1. MoTaS2Te2 [P3m1, trigonal]: DFT (LDA) N(E) within ~0.4 eV of EF 0.573 states/eV per atom, largest local magnetic moment (spin contribution) 0.001 μ_B
2. MoNbO4 [I-4m2, tetragonal], neutral Nb vacancy (V_Nb), 30-atom supercell: DFT-r2SCAN N(E) within ~0.4 eV of EF 0.380 states/eV per atom
3. SrMgInAl2 [Imm2]: DFT-PBEsol N(E) within ~0.4 eV of EF 0.303 states/eV per atom
4. Rh3CaO4 [Pm-3n, cubic]: DFT-r2SCAN N(E) within ~0.4 eV of EF 0.818 states/eV per atom
5. ZnCu2Au [F222, orthorhombic]: DFT-r2SCAN N(E) within ~0.4 eV of EF 0.281 states/eV per atom, polycrystalline shear modulus in the Voigt-Reuss-Hill approximation 38.54 GPa, VRH-averaged elastic modulus E 106.5 GPa, ν (Hill average) 0.381, longitudinal sound velocity vl (polycrystalline) 4.096 km/s, transverse sound velocity vt of the polycrystalline aggregate 1.796 km/s
6. Mg8SrBa3 [R3m, rhombohedral], Sn substitutional on Mg (Sn_Mg) (site 4 of 4), on 1 of 32 sublattice sites: DFT (LDA) N(E) within ~0.4 eV of EF 0.843 states/eV per atom
7. PuTe2 [P4/nmm], neutral Pu vacancy, 24-atom cell: DFT-r2SCAN (remark: doubtful: the cell isn't fully relaxed) N(E) within ~0.4 eV of EF 0.783 states/eV per atom, degree of spin polarisation around EF 73.24 %, total spin moment ms of the cell 34.34 μ_B, largest local magnetic moment (spin contribution) 4.990 μ_B
8. Nb2Hf2CN2 [C2, monoclinic], B substitutional on C (B_C), on 1 of 5 sublattice sites: DFT-r2SCAN N(E) within ~0.4 eV of EF 0.417 states/eV per atom